We ran PBEsol on 1T-TiSe2 (P-3m1) and found that its net spin moment is 0.00 μ_B/atom. When Y2Tc2C3 (C2/m) is calculated with r2SCAN, the net spin moment is 0.00 μ_B/atom. We ran r2SCAN on tetragonal MgV4Ru5 (P4/mmm) (remark: the magnetic order is undecided) and found that its net spin moment is 0.15 μ_B/atom. We ran r2SCAN on trigonal Al4C2SeS (P3m1) and found that its net spin moment is 0.00 μ_B/atom. We ran vdW-DF3-opt2 on Ti2NCl2 MXene and found that its net spin moment is 0.00 μ_B/atom. We ran HSE06 on tetragonal Sr2CaTi3O9 (P4/mmm) and found that its net spin moment is 0.00 μ_B/atom. We ran r2SCAN+U on monoclinic MgMnGe2O6 (C2/c) and found that its net spin moment is 0.00 μ_B/atom. We ran r2SCAN+rVV10 on Rb2Zn5Sb4 (Cmcm) and found that its net spin moment is 0.00 μ_B/atom.